First-principles data

With LAK on r2SCAN geometries, we obtain for a Ga atom (bonded to 4 O; 3.83 Å from the defect) at an O vacancy (charge +2; the missing O was bonded to 1 Ga and 2 Zn; nearest metals Zn at 2.2 Å, Ga at 2.3 Å, Zn at 2.5 Å, Zn at 3.1 Å and Ga at 3.7 Å) in underdense amorphous InGaZnO₄ of density 5.53 g/cm³ (remark: such values missed their lab check; a learned potential made the glass) a ⁷¹Ga NMR quadrupolar coupling parameter C_Q of 11.0 MHz.
Calculations on the surface reaction Cu(C₂H₅)_ads → Cu(C₂H₄)_ads + H_ads on single-crystal Cu(111) with r2SCAN+rVV10//rev-vdW-DF2 (remark: this method puts whole depositions too far uphill) yield an energy of reaction with all species adsorbed separately of -0.29 eV.
With r2SCAN on r2SCAN+rVV10 geometries, we obtain for intact adsorbed Ta(NMe2)5 on Ir(111) with a quarter monolayer of O adsorbed at fcc hollows in a (2×2) pattern (coverage 0.98 per nm²) (remark: at best metastable, as a reacted form is lower) a Φ_(surface+adsorbate) of 3.63 eV.
Calculations on the breaking of the Zr-O bond in a cluster model of ZrO₂, Zr(OH)₂F-OZr(OH)₃, by aqueous H₂O₂ along a pathway that preserves the latter's O-O bond (3 further explicit waters, etchant at 1 mol/L, a path on which the metal first binds the new group) with PBE0-D3(BJ)/SMD//B3LYP-D4 (remark: this method missed its lab check; the change with temperature is unreliable; a lower path may exist; the metal has fewer neighbors than in many solids, so may react far more easily than its film; the metal may hold too few waters; ωB97M-V's barriers on metals are below measured ones; forms with a further bridge, which can be much lower, were left out) yield a log10 of the Eyring rate constant per bond (s⁻¹) at 80 °C and 1 M etchant of 0.6.
Calculations on an inhibitor layer of butanethiol (bound by BuSH + OH* → C4H9S* + H2O) on (0001)-oriented wurtzite ZnO with a hydroxyl-terminated surface carrying 5.6 bridged OH groups/nm² (1.44 nm² cell) with r2SCAN+rVV10 (remark: this method missed its lab check on layers' densities and losses) yield an incremental reaction energy per molecule from 4.2 to 4.9 molecules per nm² of -1.00 eV and an incremental reaction energy per molecule from 4.9 to 5.5 molecules per nm² of -0.83 eV.
With transition-state theory on optB88-vdW//r2SCAN+rVV10, we obtain for tetrakis(ethylmethylamido)hafnium adsorbed on methylated a-SiO₂ slab modeling SiOCH, bearing 2.8 Si-CH₃ groups and 1.4 OH groups per nm² (1.45 nm² cell, gas at 10 Pa) (remark: not checked against measurements; one patch of a glass that a learned potential made; the slab may have a lower form) a log10(equilibrium coverage) of the molecularly adsorbed species at 250 °C, as a fraction of sites and with reactions neglected of -3.8.
Calculations on the reaction CH2CHCH2* → CH2CH* + CH2* on Si-terminated NiSi2(111) with rev-vdW-DF2 (remark: this method missed its lab check) yield an activation energy (Ea) relative to the adsorbed reactant state of 1.84 eV.
Calculations on gaseous FeMe2 (name: dimethyliron) with CCSD(T)//ωB97X-D3(BJ) (remark: not checked against measurements) yield a vertical ionization energy of 8.95 eV.
Calculations on an O atom (bonded to 1 In, 1 Ga and 2 Zn; to 2 In and 1 Ga without the defect; 3.41 Å from the defect) at interstitial H (charge -1; as a hydroxyl; nearest metals In at 2.5 Å, In at 2.6 Å, In at 2.6 Å, In at 2.7 Å and Zn at 3.4 Å) in amorphous In-Ga-Zn oxide (In:Ga:Zn = 5:1:3) with DFT-r2SCAN (remark: such values missed their lab check; a learned potential made the glass; it may ionize in a larger cell; metals trap two of the electrons, and in HSE06 such forms are almost never as stable as charge +1; includes a lasting rearrangement of the glass) yield a ¹⁷O quadrupolar coupling constant C_Q of -2.96 MHz and a η (EFG) of 0.80.
Calculations on the reaction Ge-H* + ZnEt2 → Ge-ZnEt* + C2H6 (ligand exchange on a hydrogen-ended surface) on H-terminated Ge(100)-(2×1) with one H per dimer atom (1.28 nm² cell) with rev-vdW-DF2//r2SCAN+rVV10 (remark: not checked against measurements) yield an activation barrier from the adsorbed state of 1.05 eV, an ETS − E(separated reactants) of 0.60 eV, a reverse barrier from the adsorbed products of 2.05 eV and an overall activation energy, largest rise from any state to a later one, with desorption included of 1.05 eV.
With PBE0-D3(BJ)/SMD//B3LYP-D4 with no outer waters, we obtain for the reaction [Cu(H₂O)₆]²⁺ + CN⁻ ⇌ [Cu(CN)(H₂O)₄]⁺ + 2 H₂O in aqueous solution (ligand, in any protonation state: cyanide) (remark: the same calculation in ωB97M-V/SMD missed its lab check; the method's mean absolute error on like measurements is 8.8 log units) a log₁₀ K_bind (25 °C) of 16.7.
With CCSD(T)//ωB97X-D3(BJ), we obtain for the gas-phase dissociative electron attachment e⁻ + CF3CH2CHF2 → CHF2CH2⁻ (as loosely held pieces) + CF3 (parent molecule: 1,1,1,3,3-pentafluoropropane) (remark: not checked against measurements) a thermodynamic threshold (T = 0 K) of 2.35 eV.
With r2SCAN+rVV10, we obtain for Cd-doped polar orthorhombic ZrO₂ (Pca2₁) with Cd on 3.12% of cation sites and charge-compensating vacancies on 1.56% of O sites (stress-free, one quasi-random Zr31CdO63 cell) a Bader charge of Cd (average) of 1.33 e, a Bader charge of Zr (average) of 2.69 e and a Bader charge of O (average) of -1.34 e.
With DFT-HSE06, we obtain for Te on O's site in monoclinic ZrO2 (space group P21/c) (in its lowest form at each charge) (remark: not checked against measurements) an acceptor level (0/-1) above Ev of 4.91 eV, a pressure coefficient of the (0/-1) charge transition level with respect to the valence band edge of 9 meV/GPa and a rate of change with pressure of EC − ET for the (0/-1) level of -13 meV/GPa.
Calculations on the C₂H₆ adsorbate on an ε-TaN(10-11) slab with N termination with rev-vdW-DF2 (remark: this method missed its lab check on binding energies) yield an adsorption Gibbs free energy ΔG_ads(T, p) at T = 200 °C and p = 10 Pa, harmonic approximation of 0.51 eV, an adsorption Gibbs free energy ΔG_ads(T, p) at T = 300 °C and p = 10 Pa, harmonic approximation of 0.73 eV and an adsorption Gibbs free energy ΔG_ads(T, p) at T = 400 °C and p = 10 Pa, harmonic approximation of 0.94 eV.
With r2SCAN+rVV10, we obtain for 2D MoS₂ (one monolayer thick) after swapping 5.7 S atoms per square nanometre for F (1.40 nm² cell) (remark: a rebuilt layer, which a real surface needn't reach; from a provisional projection) an ICOHP_avg,before of retained Mo–S back bonds for surface Mo that ends up bonded to 1 added F of -3.46 eV and an average Mo-S back-bond ICOHP after surface modification (unbroken bonds, surface Mo with 1 added F) of -3.46 eV.
With rev-vdW-DF2 on r2SCAN+rVV10 geometries, we obtain for one Hf atom on free-standing single-layer h-BN with a tetravacancy (one N and its three neighbours) having 6 H-terminated rim atoms, one H each (remark: not checked against measurements; a trap on the path costs more to leave) an out-of-plane migration barrier through the layer from the landing site of 1.11 eV.
With r2SCAN on HSE06 geometries, we obtain for an interstitial nickel atom in baddeleyite-type HfO₂ (charge +1, spin 1/2, about Ci symmetry, nucleus: Hf with 7 O at 2.04 to 2.25 Å, 3.78 Å from the atom with the most spin, mean of 2 alike) (remark: hardly checked against measurements for such a metal; the isotropic part lacks core polarization) an A_iso(¹⁷⁷Hf) of 0.89 MHz and a ¹⁷⁷Hf anisotropic hyperfine parameter b (A∥ = a + 2b) of 0.36 MHz.
With r2SCAN+rVV10, we obtain for the reaction Si-O + HCl → Si-Cl + H-O of one molecule with one Si-O bond in organosilicate glass (SiCOH) with one methyl group to each Si (modelled as Si22C22O33H66) (at one 1.64 Å bond picked for a low transition state, with the attacked Si bonded to O at 1.62, O at 1.64, O at 1.65 and C at 1.84 Å, and the leaving O to 2 Si at an angle of 127° to the bond) (remark: the glass is a bond-switching model) a ZPE correction to the energy of the reactant complex (relative to the isolated molecule and pristine glass) of 0.05 eV and a zero-point energy correction to the reaction energy (relative to the free gas and the empty glass) of 0.13 eV.
Calculations on V_O in a-In-Ga-Zn-O (In:Ga:Zn = 1:4:1) (174-atom sample no. 6) with r2SCAN + transition-state theory (remark: a learned potential made the glass; not checked against measurements) yield a log10 of the defect diffusion coefficient in cm²/s at 100 °C, with the Fermi level at the CBM and trapping at charge 0 of -22.5, a log10 of the defect diffusion coefficient in cm²/s at 200 °C, with the Fermi level at the CBM and trapping at charge 0 of -18.1, a log10 of the defect diffusion coefficient in cm²/s at 300 °C, with the Fermi level at the CBM and trapping at charge 0 of -15.3 and a log10 of the defect diffusion coefficient in cm²/s at 400 °C, with the Fermi level at the CBM and trapping at charge 0 of -13.3.
Calculations on the aluminum-vacancy pair (Al_Si–V_Si) in c-Si (charge 0, spin 1/2, about C2h symmetry, nucleus: Si with 3 Si at 2.35 to 2.40 Å and 1 Al at 2.78 Å, 3.69 Å from the atom with the most spin, mean of 4 alike) with PBEsol on HSE06 geometries (remark: sensitive to the k-mesh; rough, as it's sensitive to the k-mesh; the isotropic part lacks core polarization) yield a Fermi-contact hyperfine coupling a for silicon-29 of -34.7 MHz and a ²⁹Si anisotropic hyperfine parameter b (with A∥ = a + 2b) of -4.73 MHz.
Calculations on the reaction RhCp(CO)2* → RhCp(CO)* + CO* on Rh(111) precovered with 1.3 (Cp) per nm² (1.57 nm² cell) with harmonic transition-state theory on optB88-vdW//rev-vdW-DF2 (remark: the same calculation in rev-vdW-DF2 missed its lab check on clean surfaces' barriers; it may split as it lands; may be too fast, as any rise to the separated fragments isn't counted) yield a 200 °C forward rate constant, log10(k/s⁻¹) of 11.7, a 300 °C forward rate constant, log10(k/s⁻¹) of 11.9 and a 400 °C forward rate constant, log10(k/s⁻¹) of 12.1.
With r2SCAN+rVV10, we obtain for the reaction N2H4 → NHNH2* + H* (dissociative adsorption) on bare Mo(110) (1.12 nm² cell) a Bader charge on the reacting Mo atom in the transition state of 0.03 e, a Bader charge on the reacting N atom in the transition state of -0.79 e and a Bader charge on the reacting H atom in the transition state of 0.06 e.
With PBEsol on r2SCAN geometries, we obtain for a vacant Ti site in amorphous Ti₃₅Al₁₅N₅₀ (mean over sites) (remark: not checked against measurements; a learned potential made the glass; sites were chosen for an easy hop of the host's atom) a formation energy referenced to bulk Ti of 3.35 eV.